First-principles data

ωB97M-V//ωB97X-D3(BJ) run on the gas-phase dissociation MnOF⁻ → MnO + F⁻ (remark: not checked against measurements) finished: ΔE of dissociation at 0 K = 3.86 eV
r²SCAN+rVV10 run on SiMe3(NMe2) adsorbed on Si0.5Ge0.5(100), with OH on each dimer's Si and H on its Ge, on alternate sides of the row, coverage 0.82 per nm², intact (remark: one random arrangement of the alloy) finished: surface deformation energy = 0.13 eV, deformation energy of the adsorbate = 0.03 eV, ΔE_int of the deformed adsorbate and slab = -1.02 eV, non-local van der Waals contribution to the adsorption energy = -0.33 eV
ωB97X-D3(BJ) run on gaseous Mo(NtBu)2Cl2, name: bis(tert-butylimido)dichloromolybdenum finished: Mo Hirshfeld charge = 0.70 e, Hirshfeld charge on each tert-butylimido ligand = -0.11 e, Hirshfeld partial charge on each chlorine atom = -0.24 e
transition-state theory on optB88-vdW//r²SCAN+rVV10 run on methylated amorphous SiO2 with 2.8 Si-CH3/nm² and 1.4 OH/nm² (model of SiOCH), reaction O-H* + SiMe3(NMe2) → O-SiMe3* + HNMe2 (SiMe3(NMe2) = (dimethylamino)trimethylsilane), 1.45 nm² cell, gas at 10 Pa (remark: not checked against measurements; one patch of a glass that a learned potential made; the slab may have a lower form) finished: E_a,des of the gaseous product at 250 °C (Arrhenius) = 0.46 eV, log10 of the desorption rate constant of the gaseous product in s⁻¹ at 250 °C = 11.3
HSE06-D3//r²SCAN+rVV10 run on ZrCp(NMe2)3 adsorbed on bare rutile TiO2(110), coverage 0.87 per nm², intact (remark: not checked against measurements; depends on the slab's thickness; at best metastable, as a reacted form is lower in r2SCAN+rVV10) finished: E_ads (negative for stable adsorption) = -1.74 eV
ωB97M-V//ωB97X-D3(BJ) run on gas-phase dissociation Bi(OtBu)3 → Bi(OtBu)2 + OtBu (remark: not checked against measurements) finished: bond dissociation energy D_0 = 2.84 eV
HSE06 ΔSCF on r²SCAN geometries run on amorphous In-Ga-Zn oxide (In:Ga:Zn = 3:1:2), Zn atom (neighbours O at 1.86, 1.95, 1.98 and 2.19 Å; nearest metal Zn at 2.85 Å), defect-free, quenched sample 7 (remark: not checked against measurements; a learned potential made the glass) finished: ΔBE(Zn 2p) relative to the Zn mean in the defect-free film = -0.13 eV
DD-PBE0 on HSE06 geometries run on alpha-Al2O3 [R-3c], Mg on Al's site, charge +1, spin 1, about C1 symmetry, nucleus: O with 3 Al at 1.84 to 1.92 Å and 1 Mg at 1.96 Å, 4.25 Å from the atom with the most spin (remark: the sign means little, as η is near 1) finished: quadrupolar coupling constant χ of oxygen-17 = 1.95 MHz
r²SCAN on r²SCAN+rVV10 geometries run on amorphous Si52N56H16 (a model of Si-rich SiN:H at 13 at.% H concentration), reaction Si-N + H2O → Si-OH + H-N of one molecule with one Si-N bond, at one 1.73 Å bond picked as typical, with the attacked Si bonded to 1 H, 2 N and 1 Si, and the leaving N to 3 Si at angles of 108° and 127° to the bond (remark: barely checked against measurements; the glass is a bond-switching model; other bonds change too; probably about 0.2 eV too low, to judge by coupled cluster on molecules; includes the molecule's move from another atom, where it may react more easily; the attacked bond doesn't fully break) finished: ΔE‡ relative to the molecule's lowest minimum beside the bond = 1.93 eV
TASK on r²SCAN geometries run on 4H-SiC (P63mc) with In on 6.25% of the C sites (3.0×10²¹ cm⁻³), periodic array of neutral dopants, site beside 4 Si (hexagonal), at the undoped r2SCAN lattice, site symmetry 3m, no spin-orbit coupling (remark: not checked against measurements; another form is close in energy, and other methods may prefer it) finished: calculated mean energy of the majority-spin In p level in the gap (above the valence band edge) = 2.09 eV, calculated bottom of the majority-spin In p level in the gap (above the valence band edge) = 1.40 eV, calculated top of the majority-spin In p level in the gap (above the valence band edge) = 2.75 eV, occupancy of the majority-spin In p level in the band gap = 85 %, share on In of the majority-spin In p level in the gap = 32 %
r2SCAN run on a-In–Ga–Zn–O with cation ratio In:Ga:Zn = 1:1:4, O atom (bonded to 1 In and 3 Zn; 3.00 Å from the defect) at an O vacancy (charge 0; the missing O was bonded to 4 Zn; nearest metals Zn at 1.5 Å, Zn at 1.8 Å, Zn at 1.9 Å, Zn at 2.8 Å and Zn at 3.3 Å) (remark: such values missed their lab check; a learned potential made the glass) finished: C_Q(¹⁷O) = 2.55 MHz, quadrupolar asymmetry = 0.54
RPBE on r²SCAN geometries run on initially bare TiN(100), then modified (N replaced by 3 Cl: 2.8 per nm²), recoil ejection of Cl from the surface, kick along the outward normal to the Cl atom, which has 2 Cl-Ti bonds to the surface and is outermost, 0.71 nm² cell at 0 K (remark: not checked against measurements) finished: unrelaxed binding energy of Cl (cost of removal as a neutral atom, all atoms fixed) = 4.43 eV
r²SCAN+rVV10 run on Si(100)-(2×1), with one Cl on each dimer atom, etch step (*Ge)2SiCl2 + Cl2(g) → (*Ge)SiCl3 + *GeCl (Cl2 breaking the Si-Ge back bond; once the site has reacted with 1 Cl2; Ge in place of three of the site's Si neighbours), 1.18 nm² cell (remark: includes the strain of a crowded layer) finished: silicon-chlorine distance in the transition-state geometry, for the bond that forms = 4.49 Å, germanium-chlorine distance in the transition-state geometry, for the bond that forms = 3.05 Å, Cl···Cl separation in the transition state, a bond that is broken = 2.05 Å, r(Si-Ge) at the TS, bond broken = 2.59 Å, lower bound on the magnitude of the transition-state imaginary frequency = 58 1/cm
HISS + transition-state theory with r²SCAN prefactors run on H_O (one H on an O site) in amorphous In-Sn-Zn oxide with In:Sn:Zn = 3:1:2, mean over sites (remark: a learned potential made the glass; not checked against measurements; in r2SCAN it would probably ionise first at some sites) finished: base-10 logarithm of the transition-state-theory rate (per second) for metal-bound H to hydroxyl conversion over the lowest barrier, q = +1, 100 °C = -4.1, base-10 logarithm of the transition-state-theory rate (per second) for metal-bound H to hydroxyl conversion over the lowest barrier, q = +1, 250 °C = 0.8, base-10 logarithm of the transition-state-theory rate (per second) for metal-bound H to hydroxyl conversion over the lowest barrier, q = +1, 400 °C = 3.6
rev-vdW-DF2 run on H atom adsorbed on Rh(111) at a CH3 precoverage of 7.9 nm⁻², 1.01 nm² cell (remark: the search may have missed a lower arrangement of the layer) finished: nearest surface Rh distance from adsorbate H = 1.79 Å
rev-vdW-DF2 run on sublimation Al2(tBu)4(CH5N2)2(s) → Al2(tBu)4(CH5N2)2(g) (CH5N2 has SMILES C[N-]N), molecular crystal, space group P21/c, 2 formula units per primitive cell, an ordered model of a disordered crystal (remark: this method missed its lab check on differences between like compounds; this functional's sublimation energies depend on the pseudopotentials) finished: static energy of sublimation ΔE_sub, phonons and molecular vibrations excluded = 133.9 kJ/mol, approximate solid-to-gas enthalpy change at 298 K (static energy change − 2RT) = 128.9 kJ/mol, negative of the intermolecular lattice energy = 142.5 kJ/mol, molecular relaxation energy (gas-phase minimum minus isolated molecule at its crystal geometry) = -8.6 kJ/mol